Simulation summary

According to DFT (r2SCAN), Sc3Rh2Pt in P4/mmm (-3% biaxial strain in the (001) plane, other dimensions held) has an average nearest-neighbor distance of 2.741 Å, a shortest Rh nearest-neighbour distance of 2.734 Å and a distance from rhodium to the furthest atom in its first coordination sphere of 2.740 Å.

At the r²SCAN+rVV10 level, WSTe in Aem2 (same cell size and shape as HfSTe) shows an average nearest-neighbor distance of 2.580 Å and a mean W-site bond distance (CN = 3) of 2.459 Å.

According to DFT (r2SCAN), Ti2NbSb in P4/mmm (same cell size and shape as Hf2NbSb) has an average nearest-neighbor distance of 2.988 Å and a mean Ti-site bond distance (CN = 10) of 3.027 Å.

At the DFT (r2SCAN) level, TiRh in P4/mmm ((001)-plane biaxial strain: +2%, cell clamped out of plane) shows an average nearest-neighbor distance of 2.722 Å, a shortest Ti nearest-neighbour distance of 2.722 Å and a distance from titanium to the furthest atom in its first coordination sphere of 3.000 Å.

At the HSE06+D3 level, ordered Sn0.5Ge0.5S0.5Se1.5 in P3m1 ((0001)-plane biaxial strain: +2.4%, cell clamped out of plane) shows an average nearest-neighbor distance of 2.607 Å, a shortest S nearest-neighbour distance of 2.514 Å and a distance from sulfur to the furthest atom in its first coordination sphere of 2.590 Å.

According to DFT-PBEsol, Pd9Ni2Se in P4/mmm (same cell size and shape as Pd9Ni2Te) has an average nearest-neighbor distance of 2.698 Å and a mean Se-site bond distance (CN = 12) of 2.800 Å.

According to DFT-PBEsol, LaSiO in C2/m (same cell size and shape as GdSiO) has an average nearest-neighbor distance of 2.313 Å and a mean La-site bond distance (CN = 4) of 2.305 Å.

According to r²SCAN+D3(BJ), PtTaS2Se2 in C2/m (on the lattice of HfTaS2Se2) has an average nearest-neighbor distance of 2.467 Å and a mean Pt-site bond distance (CN = 6) of 2.502 Å.

According to DFT-PBEsol, CoPd4 in I4/mmm (120-degree spiral spin configuration) has an average nearest-neighbor distance of 2.625 Å.

At the DFT (r2SCAN) level, Sn2Cd3STe4 in C2/m (same cell size and shape as Sn2Ge3STe4) shows an average nearest-neighbor distance of 2.913 Å and a mean Cd-site bond distance (CN = 6) of 2.987 Å.

According to rev-vdW-DF2, AuBr3 in P21/c (same cell size and shape as AuCl3) has an average nearest-neighbor distance of 2.453 Å and an average distance from the Br site to the atoms in its nearest-neighbour shell of 2.470 Å.

According to DFT (r2SCAN), YTiPd6 in Pmm2 (same cell size and shape as YTiAu6) has an average nearest-neighbor distance of 2.830 Å and a mean Pd-site bond distance (CN = 12) of 2.963 Å.